1. Mg2Co3Pd3C2 (magnesium cobalt palladium carbide) (#115): MACE-MPA-0 (machine-learned potential) incompressibility 142 GPa
2. Mo2SSe3 (#156), +2.4% axial strain in the [0001] direction: PBEsol calculated smallest valence-to-conduction band gap at the same k-point 0.964 eV
3. In2SbAs (P-4m2): PBE average volume per atom 33.5 Å3/atom
4. NbPtSe4 (niobium platinum selenide) (#10): r2SCAN+rVV10 density ρ 7.387 g cm⁻³, mean NN distance 2.546 Å, unit-cell parameter a 5.941 Å, unit-cell parameter b 3.643 Å, c lattice constant 6.271 Å, β angle of the conventional unit cell 90.53 °
5. YGa5N6 (yttrium gallium nitride) (#156): PBE average volume per atom 12.8 Å3/atom
6. alpha-cristobalite silicon dioxide: PBEsol (remark: doubtful: it includes the strain energy of another functional's geometry) energy relative to the P213 phase -4.27 meV atom⁻¹
7. Mg2AsBr (#160): PET-MAD-S 1.6 (machine-learned potential) formation energy per atom -0.95 eV per atom
8. CaF2-type cobalt disilicide: PBE c44 86.68 GPa; vs measured: C44 = 84 GPa (single crystal, 298 K, ultrasonic)
9. In3P2Sb (#156): PET-OMat-S (machine-learned potential) lowest zone-center optical phonon frequency (negative if imaginary) 25.86 cm^-1
10. intermetallic WRu (#74): r2SCAN density of states N(E) averaged over approximately E_F ± 0.4 eV 0.803 states/eV per atom, total-energy difference E − E(ordered R-3m) -56.75 meV atom⁻¹
11. cubic perovskite potassium tantalum oxide, -3.6% biaxial strain in (001), no Poisson relaxation: SCAN conduction-band effective mass 0.40 mₑ; vs measured: unstrained KTaO3 (perovskite, Pm-3m): electron mass = 0.69 m_e
12. Sr2CaTi3O9 (strontium calcium titanium oxide) (#123): SevenNet-l3i5 (machine-learned potential) formation energy per atom -3.12 eV per atom